Simulation summary

- CH$_3$N(CH$_2$)CH$_3$* on Al/Sc-terminated Al$_3$Sc(111): rev-vdW-DF2 smallest bond length between C of the adsorbate and Al of the surface 2.18 Å, smallest bond length between C of the adsorbate and Sc of the surface 2.61 Å, smallest bond length between N of the adsorbate and Sc of the surface 2.27 Å, longest C-N bond length in the adsorbate 1.49 Å
- wurtzite GaN (space group P6$_3$mc, #186), complex of the H interstitial and a P dopant on a N site (H$_{i}$–P$_{N}$), most stable geometry for each charge state: DFT-r2SCAN (remark: not checked against measurements) Ω$_{rel}$ for q = -1 with E$_F$ at the valence-band maximum 18.2 Å^3, V$_{rel}$ (q = -1, E$_F$ = CBM) 12.5 Å^3, slope of defect formation energy vs. (001) biaxial tensile strain, charge state -1, Fermi level at VBM -274 meV/%, strain derivative of the defect formation energy for uniaxial stress along [100] (tensile strain positive), charge state -1, E$_F$ at the VBM, minimum over defect orientations -95 meV/%, formation energy change per unit tensile strain under [100] uniaxial stress, highest value over orientations, q = -1, E$_F$ at the valence band maximum -91 meV/%